Simulation summary

C-substituted cubic BN (F-43m) ([C] = 1.3×10²¹ cm⁻³, 1.56% of B sites), non-SOC calculation, ordered array of charge-neutral dopants, undoped r2SCAN cell parameters, dopant point group 3m by HSE06 on r²SCAN geometries (remark: not checked against measurements) → calculated mean energy of the minority-spin in-gap impurity band above the valence band maximum 0.14 eV, calculated lower edge of the minority-spin impurity band in the gap relative to the VBM -0.25 eV, calculated E_top − E_VBM of the minority-spin in-gap impurity band 0.41 eV, electron filling of the in-gap impurity band (minority spin) 100 %, degree of localisation on C of the minority-spin impurity band in the gap 5 %, degree of localisation of the minority-spin in-gap impurity band on the atoms neighbouring C 40 %
4H-SiC:V (P63mc, [V] = 1.3×10²¹ cm⁻³, 2.78% of Si sites), dopants: neutral and periodic, site: quasi-cubic, neighbors: 4 C, lattice: undoped r2SCAN, site symmetry: m, SOC: off by TASK on r²SCAN geometries (remark: not checked against measurements; another form is close in energy, and other methods may prefer it) → calculated mean energy of the minority-spin in-gap impurity band above the valence band maximum 2.89 eV, calculated lower edge of the minority-spin impurity band in the gap relative to the VBM 2.78 eV, calculated E_top − E_VBM of the minority-spin in-gap impurity band 2.97 eV, electron filling of the in-gap impurity band (minority spin) 0.0 %, degree of localisation on V of the minority-spin impurity band in the gap 83 %, degree of localisation of the minority-spin in-gap impurity band on the atoms neighbouring V 2 %